PBEsol predicts that the (11-20) facet of Mo6Ta (space group R-3) (17.6 Å film) has a surface energy per unit area of 3.41 J m⁻².